Simulation summary

compound; symmetry; theory; result
Hf5ZrCo6; Immm; DFT (r2SCAN); "electric field gradient V_zz at Zr 0.14 ×10²¹ V/m²; η of the EFG at Zr 0.65; unsigned quadrupole coupling constant (QCC) of Zr 0.606 MHz; highest Zr NQR frequency 0.170 MHz"
Rb2SrNpS4; P2/m; r²SCAN+rVV10; formation energy per atom -1.91 eV/atom
Rb2Ge2Se5; C2/c; r²SCAN+rVV10; "electron effective mass at 4° from the a axis 0.36 m₀; electron effective mass along b 0.37 m₀; m_e* at 4° from the ab-plane normal 0.80 m₀"
SrTc2O8; R-3; DFT (r2SCAN); conduction-band effective mass 3.20 m₀
BaPd2Ag10; Fmmm; DFT (r2SCAN); "unscreened plasma energy of the conduction electrons 4.83 eV; lowest of the three principal unscreened plasma energies 4.56 eV; quasi-static Q_LSPR (−ε_1/ε_2) at 633 nm 1.1; solar absorptance α_s (opaque) 30 %; luminous transmittance T_lum for a 10 nm thin film 42 %; spectral width of the hyperbolic regime 0.00 eV"
C26H34N4O6S2; P-1; r²SCAN+rVV10; "2p orbital population per N atom (occupied states) 3.9; nitrogen 2p band centre (filled states only, valence band top at zero) -5.44 eV; 3p orbital population per S atom (occupied states) 3.9; sulfur 3p band centre (filled states only, valence band top at zero) -3.93 eV"
K2AgAuO4; Amm2; hybrid DFT (HSE06); calculated electronic band gap 2.30 eV
Ti2MnCo; P4/mmm; DFT (r2SCAN); mean atomic volume 13.0 A^3/atom